Simulation summary

We ran r2SCAN on the (114) B₃BeMn₄ surface in #44 and found that its surface energy is 2.58 J/m².
When the (11-20) surface of Li5Au5Sb in P3m1 is calculated with r2SCAN+rVV10, the work function Φ is 3.96 eV.
We ran r2SCAN on osbornite (NTi) and found that its formation enthalpy is -1.94 eV atom⁻¹. Experimentally, it has a formation enthalpy of -336 kJ/mol (NaCl type, 298 K).
When Mn₄NiO₅ in #87 is calculated with r2SCAN+U, the average volume per atom is 10.6 A^3/atom.
When the (331) Au₆LiSc surface in #225 is calculated with r2SCAN, the surface energy is 0.98 J/m².
We ran r2SCAN on CdO₄Sc₂ in #62 and found that its average volume per atom is 11.7 A^3/atom.
When NaTe₃W₃ in #12 is calculated with r2SCAN+rVV10, the signed spin polarisation of the current (majority +, minority −) is 0.00 %, the root-mean-square band velocity at E_F is 4.21 10⁵ m/s, the minimum plasma energy ħω_p over all directions is 0.29 eV, the product of bulk resistivity and electron mean free path is 99.1 10⁻¹⁶ Ω m², the resistivity–mean free path product along the most favorable axis is 37.9 10⁻¹⁶ Ω m² and the plasma frequency for light polarized along a is 0.29 eV.
When the (101̄0) HP-Bi₂O₃ surface is calculated with r2SCAN+rVV10, the surface energy is 0.60 J/m².